{"compound": "Ca3Bi2Te6", "space_group": "R-3m, No. 166", "method": "DFT-r2SCAN", "mass density [g/cc]": 5.71, "signed distance to the hull of all other phases (positive above) [meV per atom]": 15, "E_coh per atom [eV/atom]": 3.38}
{"compound": "BiSb3Te6", "space_group": "Cm, No. 8", "method": "r²SCAN+rVV10", "mass density [g/cc]": 6.66, "signed distance to the hull of all other phases (positive above) [meV per atom]": 1, "E_coh per atom [eV/atom]": 2.76}